Task: estimate the r2SCAN+rVV10 result for Cs2Rh3S4 in Fmmm.
Answer: hole mass (along b) 1.4 m_e and hole mass (along a) 1.9 m_e

Task: estimate the r2SCAN+rVV10 result for HfSbSe4 in C2/m.
Answer: resistivity times mean free path along worst axis 94.5 ×10⁻¹⁶ Ω m²

Q: What does DFT-r2SCAN give for CuAuZn3 in P21/m?
A: The interband ε2 (0.5 eV) is 70, the interband ε2 (0.75 eV) is 53, the interband ε2 (1 eV) is 35, the interband ε2 (1.25 eV) is 29, the interband ε2 (1.5 eV) is 28 and the interband ε2 (2 eV) is 21.

Q: What does r2SCAN+rVV10 shifted to the HSE06 gap give for CaLaCuSe3 in Pnma?
A: The refractive index at 589 nm (along a) is 3.16, the refractive index at 589 nm (along b) is 3.11 and the refractive index at 589 nm (along c) is 3.34.

Task: estimate the r2SCAN+rVV10 result for C11H10Br2O2 in P-1.
Answer: electrons per atom (filled shells, Br 4p) 5.1 and band centre from the valence band top (filled shells, Br 4p) -1.84 eV

Task: estimate the r2SCAN+rVV10 result for LiMg2InTe4 in I-42m.
Answer: electron density of states mass 0.70 m_e, effective density of conduction states at 300 K 1.5e+19 per cm³, distance to the next conduction band 0.65 eV, hole mass 0.85 m_e, hole density of states mass 1.5 m_e and effective density of valence states at 300 K 4.4e+19 per cm³

Task: estimate the DFT-r2SCAN result for CaPt5 in P6/mmm.
Answer: states at the Fermi level 0.52 per eV per atom

Task: estimate the DFT-r2SCAN result for Ba4Sr2Pd in C2/m.
Answer: log moment slope with log volume -0.10 and hydrostatic bulk modulus 10.6 GPa